DFT results

crystal; space group; system; functional; lattice thermal conductivity (a) [W/(m K)]; lattice thermal conductivity (b) [W/(m K)]; lattice thermal conductivity (c) [W/(m K)]
BaB₂S₃O₁₃; Pnma, #62; 300 K; r2SCAN meta-GGA; 1.6; 1.0; 2.7